Crystal & Space group & System & Functional & Calculated gap between filled and empty levels [eV] \\
\hline
ThTa$_2$O$_7$ & P$\bar{1}$ & $\mathrm{V_{O}}$ (q = 0) (site 7 of 7), periodic cell with 40 atoms & DD-r²SCANH & 2.654 \\